DFT results

Mg$_2$Zn$_3$Se$_5$ in I-4m2 was studied in HSE06, where its lattice parameter along the a axis equals 4.095 angstrom, its lattice parameter c equals 29.12 angstrom, its theoretical density equals 4.349 g/cm^3, its mean nearest-neighbour (NN) spacing equals 2.497 angstrom and its separation of the closest pair of atoms equals 2.480 angstrom.
An Au-for-Mo substitution in wolframite-type nickel molybdate (1/4 substitution) was studied in PBEsol (remark: not the ground state), where its net spin magnetisation per cell equals 6.959 μB and its largest atomic spin magnetic moment equals 1.421 μB.
The (11-20) surface plane of RhCoPt$_2$ in R-3m (slab thickness = 8.1 Å) was studied in HSEsol (remark: doubtful), where its workfunction equals 4.8 eV.
Within MACE-MPA-0 (machine-learned potential), the (10-10) surface plane of CdHgS$_2$ in R-3m (slab thickness = 7.1 Å) is found to have a surface energy of 0.1 J/m^2.
The neutral C interstitial in nickel digermanide (NiGe$_2$) in Fm-3m (24-site supercell) was studied in LAK, where its density of states N(E) averaged over approximately E$_F$ ± 0.4 eV equals 0.367 states/eV per atom.
The (100) surface of RuIr4 in I4/m (15.1 Å film) was studied in LDA, where its workfunction equals 5.4 eV.
Within HSE06, the (11-20) surface plane of MgCdSTe in R3m (slab thickness = 10.8 Å) is found to have a VBM depth below vacuum of 5.8 eV.
A neutral Sb vacancy (site 2 of 4) in InGa$_4$AlSb$_6$ in Cm (36-atom supercell, referenced to the pure elements) was studied in optB88-vdW (remark: doubtful: it includes the strain energy of another functional's geometry), where its formation energy equals 2.4 eV.
Within r2SCAN, the (110) surface plane of SrMoF$_6$ in I4/m (slab thickness = 13.0 Å) is found to have a net magnetization of 0.2 μB/atom.
The (11-20) surface plane of Ti$_3$NbC$_2$N$_2$ in R3m (slab thickness = 4.6 Å) was studied in r2SCAN+rVV10, where its density of states N(E) averaged over approximately E$_F$ ± 0.2 eV equals 0.438 states/eV per atom.
The (100) surface of Mn2Fe in C2/m (17.3 Å film) was studied in HSE06, where its workfunction equals 4.4 eV.
A neutral C vacancy in Ti$_4$C$_2$AsSe in P-6m2 (32-atom supercell, referenced to the pure elements) was studied in LDA (remark: doubtful: it includes the strain energy of another functional's geometry), where its formation energy equals 2.6 eV.
A neutral Sc vacancy in YScTe in P4/nmm (24-site supercell) was studied in r2SCAN, where its density of states N(E) averaged over approximately E$_F$ ± 0.4 eV equals 0.746 states/eV per atom.
Mg$_7$Zn$_2$Al$_2$ in C2/m was studied in MACE-MPA-0 (machine-learned potential), where its enthalpy of formation equals 0.0 eV per atom.
Within r2SCAN+D3(BJ)-ATM, the (10-10) surface of Ti6N2O in P-31m (4.5 Å film) is found to have a workfunction of 3.3 eV.
Within PBE0, Y$_8$CoIn$_3$ in P6$_3$mc (remark: doubtful) is found to have a calculated largest gap near E$_F$ of 0.248 eV and a calculated occupied-unoccupied gap of 0.248 eV.
A (11-20) film of W2Al (about 13 Å thick ({110} on the underlying cubic axes)) was studied in SG4, where its workfunction equals 4.9 eV.
BiSbTe3 in Pmn21 was studied in r2SCAN+D3(BJ), where its lattice parameter along the a axis equals 4.293 angstrom, its cell parameter along the b axis equals 13.04 angstrom and its lattice parameter c equals 12.25 angstrom.
A Pb-for-In substitution in Hf$_2$Au$_2$In in P4$_2$/mnm (1/8 substitution) was studied in BEEF-vdW (remark: doubtful: it includes the strain energy of another functional's geometry), where its substitution energy E$_{sub}$ equals 0.8 eV.
The (010) surface of Y4AlSe2 in Cmcm (13.2 Å film) was studied in HISS, where its density of states N(E) averaged over approximately E$_F$ ± 0.2 eV equals 0.643 states/eV per atom.
A neutral Ti vacancy in TiRuAl$_5$ in P4/mmm (28-site supercell) was studied in HISS, where its density of states N(E) averaged over approximately E$_F$ ± 0.4 eV equals 0.280 states/eV per atom.
A Pb-for-In substitution (next to 2 As and 2 P) in InGa$_3$P$_2$As$_2$ in Pmm2 (1/4 substitution) was studied in MACE-MPA-0 (machine-learned potential), where its substitution energy E$_{sub}$ equals 1.2 eV.
A neutral Pt interstitial in BaPt$_2$Zn$_2$ in I4/mmm (25-atom supercell, referenced to the pure elements) was studied in PET-OMAD-S (machine-learned potential), where its formation energy equals 1.3 eV.
Within HSE06, SrPb$_2$I$_2$Br$_4$ in Pm is found to have a calculated band gap of 3.2 eV.
Within r2SCAN, a Pb-for-Ba substitution (11-fold site) in Ba$_2$PN$_3$ in P-1 (1/12 substitution) is found to have a substitution energy E$_{sub}$ of 2.9 eV.
Within r2SCAN+D3(BJ), an isolated sheet of CdI2-type calcium iodide in P-3m1 (2L) is found to have a VBM depth below vacuum of 7.0 eV.
Within HSE06+D3(BJ), AuN2Te in P-1 (remark: doubtful) is found to have a directional harmonic mean hole mass ⟨1/m$_h$*⟩⁻¹ of 1.842 m₀.
Within PBEsol, Pd$_6$AuSb$_2$ in C2/m is found to have a volume of 16 Å³/atom.
Hf$_6$CuAs$_2$ in P-62m was studied in PBEsol, where its frequency of the lowest Γ-point optical mode (negative values denote imaginary frequencies) equals 96.87 cm⁻¹.
Within r2SCAN+D3(BJ)-ATM, the (11-20) surface of LaAu2ZnGa2 in P-3m1 (6.6 Å film) is found to have a surface energy of 1.2 J/m^2.
The (110) surface of Nb6CP2 in C2/m (6.3 Å film) was studied in HSE06, where its calculated band gap equals 0.0 eV.
A vanadium-for-Nb substitution (site 3 of 3) in BaNb$_7$O$_9$ in P4/mmm (1/14 substitution) was studied in r2SCAN, where its substitution energy E$_{sub}$ equals 0.3 eV.